| Compound | System | Method | Remark | Segregation energy from its most stable site in bulk NiSi (negative if bound) [eV] |
|---|---|---|---|---|
| interstitial O at the asymmetric 104° grain boundary (2 -3 5)/(-1 0 -1) in MnP-type NiSi | site ranked 3 of 156 from the most stable by a learned potential, 0.79 solute atoms per nm² | RPBE | not checked against measurements; the solute changed the boundary's structure; may depend on the cell's size | -1.90 |